DFT results

Calculations on a Ga atom (in C4H10Ga; bonded to 2 C, and to 2 O of the surface) of the adsorbed product of the step O-H* + GaEt3 → O-GaEt2* + C2H6 on OH-covered β-Ga2O3(010) (terminal hydroxyl density 5.8 nm⁻², bridging hydroxyl density 5.8 nm⁻²) (coverage 0.73 per nm²) with HSE06 ΔSCF on r2SCAN+rVV10 geometries (remark: not checked against measurements; the product may have lower forms) yield a core-level Ga 2p3/2 binding-energy shift (relative to Ga bonded to 3 C in gaseous GaEt3) of -0.68 eV.